Computed values

r2SCAN meta-GGA gives HfTi2Ru3Fe3Ge3 [Imm2, #44] a mean interatomic distance between hafnium and its 8 nearest neighbouring atoms of 2.622 Å.
r2SCAN meta-GGA predicts that ordered Hf0.5Ti0.5Nb4 [Cmmm, #65] has a mean interatomic distance between hafnium and its 8 nearest neighbouring atoms of 2.912 Å.
r2SCAN+D3(BJ) gives ordered Hf0.5Zr0.5Se5 [Amm2, #38] a mean interatomic distance between hafnium and its 8 nearest neighbouring atoms of 2.723 Å.
r2SCAN meta-GGA predicts that intermetallic Sc3Hf2ZrRu6 [Immm, #71] has a mean interatomic distance between hafnium and its 8 nearest neighbouring atoms of 2.781 Å.
r2SCAN+D3(BJ) predicts that ordered Hf0.5Ti0.5Te3 [Pm, #6] has a mean interatomic distance between hafnium and its 8 nearest neighbouring atoms of 2.989 Å and a mean interatomic distance between titanium and its 8 nearest neighbouring atoms of 2.920 Å.
r2SCAN+D3(BJ) predicts that HfTiS6 [Pm] has a mean interatomic distance between hafnium and its 8 nearest neighbouring atoms of 2.599 Å and a mean interatomic distance between titanium and its 8 nearest neighbouring atoms of 2.538 Å.
DFT (PBEsol) predicts that HfNb2Ni6Ga3 [Immm] has a mean interatomic distance between hafnium and its 8 nearest neighbouring atoms of 2.634 Å.
r2SCAN meta-GGA predicts that Mg3HfTi2Ir3Al3 [Imm2, #44] has a mean interatomic distance between hafnium and its 8 nearest neighbouring atoms of 2.771 Å.